DFT results

We ran r²SCAN on orthorhombic Cs₃NaPb₄ (Cmcm, No. 63) and found that its wavenumber of the most intense infrared band is 186 cm⁻¹, its integrated molar absorption coefficient of the strongest IR band is 113 km/mol, its summed IR intensity ΣI_IR is 385 km/mol and its wavenumber of the highest-lying longitudinal polar phonon is 191 cm⁻¹. When SrZnOS (Cmc21) is calculated with r²SCAN, the wavenumber of the most intense infrared band is 213 cm⁻¹, the integrated molar absorption coefficient of the strongest IR band is 412 km/mol, the summed IR intensity ΣI_IR is 1828 km/mol and the wavenumber of the highest-lying longitudinal polar phonon is 604 cm⁻¹. When hexagonal Sc₂(SO₃)₃ (P6₃/m, No. 176) is calculated with r²SCAN, the wavenumber of the most intense infrared band is 783 cm⁻¹, the integrated molar absorption coefficient of the strongest IR band is 4012 km/mol, the summed IR intensity ΣI_IR is 13725 km/mol and the wavenumber of the highest-lying longitudinal polar phonon is 1131 cm⁻¹. When monoclinic BaGaSbO₅ (C2/c, No. 15) is calculated with r²SCAN, the wavenumber of the most intense infrared band is 627 cm⁻¹, the integrated molar absorption coefficient of the strongest IR band is 703 km/mol, the summed IR intensity ΣI_IR is 5652 km/mol and the wavenumber of the highest-lying longitudinal polar phonon is 815 cm⁻¹. When tetragonal Na₃RuH₇ (P4₂/mnm, No. 136) is calculated with r²SCAN, the wavenumber of the most intense infrared band is 1381 cm⁻¹, the integrated molar absorption coefficient of the strongest IR band is 2899 km/mol, the summed IR intensity ΣI_IR is 7020 km/mol and the wavenumber of the highest-lying longitudinal polar phonon is 2083 cm⁻¹. When triclinic BaV₃(BO₃)₄ (P1, No. 1) is calculated with PBEsol+U, the wavenumber of the most intense infrared band is 1059 cm⁻¹, the integrated molar absorption coefficient of the strongest IR band is 3861 km/mol, the summed IR intensity ΣI_IR is 26285 km/mol and the wavenumber of the highest-lying longitudinal polar phonon is 1365 cm⁻¹. We ran r²SCAN on β-HgB₄O₇ and found that its wavenumber of the most intense infrared band is 1054 cm⁻¹, its integrated molar absorption coefficient of the strongest IR band is 1514 km/mol, its summed IR intensity ΣI_IR is 12312 km/mol and its wavenumber of the highest-lying longitudinal polar phonon is 1310 cm⁻¹. When SI2O6 (C2/c) is calculated with r2SCAN+rVV10 and r2SCAN, the wavenumber of the most intense infrared band is 1023 cm⁻¹, the integrated molar absorption coefficient of the strongest IR band is 2311 km/mol, the summed IR intensity ΣI_IR is 11978 km/mol and the wavenumber of the highest-lying longitudinal polar phonon is 1148 cm⁻¹.